Calculated properties

Crystal & Symmetry & System & Functional & Calculated band gap [eV] \\
\hline
ZnMn & Pm-3m & (110) biaxial strain, ε$_{∥}$ = +2%, ε$_{⊥}$ = 0 & DFT-PBE & 0.0 \\
TiSi2C2Sn & Imm2 & - & optB88-vdW & 0.0 \\